First-principles data

Ag2HgSnSTe3 [Cm] was studied in optB86b-vdW, where its V/N equals 31.1 Å³ per atom.

Within HSE03, Co₂GaSc₃ [P4/mmm, no. 123] is found to have a computed bandgap of 0.00 eV.

Within DD-RSH-CAM, Cl₄CsInK₂ [P2/m, no. 10] (same cell size and shape as RbK₂InCl₄) is found to have a computed bandgap of 5.74 eV.

Experimentally, unstrained As2SnZn (I-42d) has an electronic permittivity of 13 (in the basal plane). As₂SnZn [P4̄m2, no. 115] (same cell size and shape as ZnSnP₂) was studied in r2SCAN (remark: doubtful), where its ε∞ (isotropic average) equals 12.31 and its isotropically averaged refractive index n(λ → ∞) equals 3.509.

H₂Se₃TeY₂ [Pm, no. 6] was studied in r²SCAN+D3(BJ), where its formation energy from the elements equals -1.25 eV/atom.

CuFr₂Li₂Po₄Zn [C222, no. 21] was studied in PET-MAD-S 1.6 (machine-learned potential), where its aggregate shear-wave velocity VS equals 1.499 km/s and its elastic Debye temperature θD equals 152.8 K.

Rh₃Zr [Pm3̄m, no. 221] (same cell size and shape as TiRh₃) was studied in vdW-DF3-opt2 (remark: without LO-TO splitting), where its top zone-centre optical mode equals 264 1/cm.

CGe₂Si [P4̄m2, no. 115] (under uniaxial strain of +0.75% in the [110] direction) was studied in r2SCAN, where its computed bandgap equals 0.00 eV.

Within r2SCAN, V4NiZn [P4/mmm] is found to have a V/N of 12.8 Å³ per atom.

Within r2SCAN, Ag₂CuSn [Imm2, no. 44] is found to have a V/N of 17.3 Å³ per atom.

O₂SSrZr [P4mm, no. 99] was studied in rSCAN, where its formation energy from the elements equals -3.17 eV/atom.

Within PBEsol, Lu2YBiO6 [R3] (remark: without LO-TO splitting) is found to have a top zone-centre optical mode of 602 1/cm.